DFT results

| formula | theory | volume [Å³/atom] |
|---|---|---|
| η-Co$_3$NW$_3$ | r2SCAN | 12 |